HSE06 (relaxed in HSE06) gives an interstitial N2 molecule in a-InGaO with In:Ga = 1:2 (next to a void, where at charge 0 it settles as molecular N2, both N atoms lacking metal bonds, Fermi level at the bottom of the conduction band, N2 gas as the reference state) (remark: a learned potential made the glass; not checked against measurements; without dispersion; one site in one model) a formation energy in charge state 0 of 1.60 eV.
rev-vdW-DF2 gives SiIN(C(CH3)(NCH3))(CH3) adsorbed on Si-terminated MnP-type RhSi(011) (axes b < a < c) (remark: this method missed its lab check) a formation energy relative to CH4(g), NH3(g), SiH4(g), HI(g) and H2(g) of 0.52 eV.
RPBE//rev-vdW-DF2 predicts that CH2N on Si-terminated NiSi2(111) (remark: the same calculation in rev-vdW-DF2 missed its lab check) has a formation energy (gas-phase references: CH4, NH3, H2) of 2.04 eV.
r2SCAN predicts that near-interface V_N, Si3N4 on the polar faces of Al0.25Ga0.75N (3.4 Å into the amorphous Si3N4 from interface 1, the metal face, (0001), of Al0.25Ga0.75N against Si3N4, at a site bonded to 3 Si, Fermi level at the VBM of Al0.25Ga0.75N, against N2 molecules) (remark: one site in one model; not checked against measurements) has a defect formation energy in charge state +1 of 3.24 eV.
DD-PBE0 predicts that oxygen interstitial in a-InGaZnO4 (local structure when q = 0: peroxide unit, one O bound to Ga/In at 1.91/2.13 Å, the other to In/In at 2.19/2.33 Å, EC − EF = 0, energy referred to ½O2) (remark: a learned potential made the glass; not checked against measurements, and a related check on crystals missed; one site in one model; includes a lasting rearrangement of the glass) has a formation energy in charge state -2 of -1.90 eV.
HISS predicts that the O-site F dopant in amorphous InGaZnO (In/Ga/Zn = 2/1/3) (on a threefold O site with Zn (1.88, 1.92 Å) and In (2.04 Å) neighbors in the defect-free host, Fermi energy at the conduction band edge, with respect to ½F2 and ½O2) (remark: a learned potential made the glass; not checked against measurements; one site in one model) has a formation energy in charge state +1 of -0.80 eV and a formation energy in charge state -1 of 0.17 eV.
rev-vdW-DF2 predicts that TiF2/C49-TiSi2(021) (Si-terminated, a < c < b) (remark: this method missed its lab check; the surface itself rearranges) has an E_f [reference phases: Ti(s), HF(g), H2(g)] of -4.01 eV.
optB88-vdW//rev-vdW-DF2 gives Mo(PhEt) adsorbed on Mo(111) (PhEt: ethylbenzene) (remark: the same calculation in rev-vdW-DF2 missed its lab check) an E_f [reference phases: Mo(s), CH4(g), H2(g)] of 5.15 eV.
RPBE//rev-vdW-DF2 predicts that the Si-terminated HfSi(210) slab with HfF adsorbed (bulk axes b < c < a) (remark: the same calculation in rev-vdW-DF2 missed its lab check) has an E_f [reference phases: Hf(s), HF(g), H2(g)] of -1.15 eV.
HISS gives an O vacancy near the interface of SiO2 on Si(111) (5.1 Å into the amorphous SiO2 from interface 2, at a site bonded to 2 Si, Fermi level at the VBM of Si, against O2 molecules) (remark: one site in one model; not checked against measurements) a defect formation energy in charge state 0 of 5.77 eV.
RPBE//rev-vdW-DF2 gives surface-bound Mo(HCl)(NH)Cl4 on (001)-oriented, Mo/N-terminated beta-phase Mo2N (remark: the same calculation in rev-vdW-DF2 missed its lab check) an E_f (vs. Mo(s), HCl(g), NH3(g), H2(g)) of -3.05 eV.
r²SCAN+rVV10//rev-vdW-DF2 gives Ni(cyclo[CCHCHCHCH]) adsorbed on Ni/Si-terminated NiSi(010) (axes b < a < c) (remark: the same calculation in rev-vdW-DF2 missed its lab check) an E_f [reference phases: Ni(s), CH4(g), H2(g)] of 5.20 eV.
optB88-vdW//rev-vdW-DF2 predicts that Rh(CO)3* on O-precovered Rh(111), 4.0 O nm⁻² (periodic surface cell of 1.01 square nanometres) (remark: the same calculation in rev-vdW-DF2 missed its lab check on clean surfaces; the layer rearranges into a higher form than its reference, and a lower one may exist; the search may have missed a lower arrangement of the layer) has an E_f (vs. Rh(s), CH4(g), H2O(g), H2(g)) of 3.72 eV and a ΔE_ads relative to the clean surface (positive = weaker adsorption) of 0.53 eV.
RPBE//rev-vdW-DF2 gives SiN on the (211) surface of iridium (remark: the same calculation in rev-vdW-DF2 missed its lab check) a formation energy (gas-phase references: NH3, SiH4, H2) of -0.92 eV.
HISS gives substitutional N at the O site in amorphous Ga2O3 (at an O site with original Ga–O bond lengths of 1.83, 1.91 and 1.92 Å, EF at the CBM, referenced to ½N2 and ½O2) (remark: a learned potential made the glass; not checked against measurements, and a related check on crystals missed; one site in one model) a formation energy in charge state +1 of 7.27 eV and a formation energy in charge state -1 of 2.64 eV.
DD-PBE0 gives the H2O/2OH defect from one additional water molecule in amorphous In-Ga-Zn-O (cation composition 4:1:1) (at a site beside a void where it rests at charge 0 as two hydroxyls, with O bonded to Ga at 2.04 Å, In at 2.34 Å, In at 2.38 Å, and O bonded to In at 2.21 Å, In at 2.24 Å, In at 2.28 Å, Fermi level at the conduction band minimum, against water vapour) (remark: a learned potential made the glass; not checked against measurements, and a related check on crystals missed; without dispersion; one site in one model) a formation energy in charge state 0 of -0.99 eV.
HISS gives O-site N in amorphous In-Ga mixed oxide ([In]:[Ga] = 1:5) (at an O site with original Ga–O bond lengths of 1.87, 1.91 and 1.92 Å, EF at the CBM, referenced to ½N2 and ½O2) (remark: a learned potential made the glass; not checked against measurements, and a related check on crystals missed; a single hole may be bound too weakly; one site in one model) a formation energy in charge state 0 of 4.29 eV.
HISS predicts that a self-trapped-hole peroxide center with net charge +2 in amorphous In-Zn mixed oxide ([In]:[Zn] = 1:2) (on atoms within a few Å of an O site at the top of the valence band, originally bonded to Zn at 1.91 Å, Zn at 2.00 Å, In at 2.11 Å, Zn at 2.40 Å, Fermi level at the conduction band minimum, against the perfect film) (remark: a learned potential made the glass; not checked against measurements, and a related check on crystals missed; one site in one model) has a formation energy in charge state +2 of 3.44 eV.
r2SCAN gives F interstitial in an amorphous In-Ga mixed oxide (In:Ga = 2:1 by moles of metal) (fluoride when the charge is -1, F bridging Ga, In and In at 2.07, 2.24 and 2.29 Å respectively, Fermi level at the CB minimum, chemical potential set by ½F2) (remark: a learned potential made the glass; not checked against measurements; one site in one model) a formation energy in charge state -1 of -2.22 eV.
r²SCAN+rVV10//rev-vdW-DF2 predicts that cyclo[CCCHCHCHCH] adsorbed on Ru/Si-terminated CsCl-type RuSi(110) (remark: the same calculation in rev-vdW-DF2 missed its lab check) has an E_f (vs. CH4(g), H2(g)) of 7.93 eV.
r2SCAN gives the O-site F dopant in amorphous InGaZnO (In/Ga/Zn = 2/1/2) (Fermi level at the conduction band edge, reference states ½F2 and ½O2, oxygen site with original nearest neighbors Zn (1.97 Å) and In (2.04, 2.09 Å)) (remark: a learned potential made the glass; not checked against measurements; one site in one model) a formation energy in charge state +1 of -1.63 eV.
r²SCAN+rVV10//rev-vdW-DF2 gives CH3CH(CH3)C(CH3)CH3 adsorbed on Ru(10-11) (remark: the same calculation in rev-vdW-DF2 missed its lab check) an E_f (vs. CH4(g), H2(g)) of 3.16 eV.
r2SCAN predicts that near-interface V_O, SiO2 on the polar faces of GaN (1.2 Å into the amorphous SiO2 from interface 1, the Ga face, (0001), of GaN against SiO2, at a site bonded to 1 Ga + 1 Si, Fermi level at the VBM of GaN, against O2 molecules) (remark: one site in one model; not checked against measurements) has a defect formation energy in charge state +2 of 1.84 eV, a defect formation energy in charge state +1 of 3.77 eV and a defect formation energy in charge state 0 of 5.18 eV.
r²SCAN+rVV10//rev-vdW-DF2 gives CCHCHCHC adsorbed at the Al-terminated γ-TiAl(110) surface (remark: the same calculation in rev-vdW-DF2 missed its lab check; the slab's lower magnetic state isn't used) an E_f (vs. CH4(g), H2(g)) of 5.56 eV.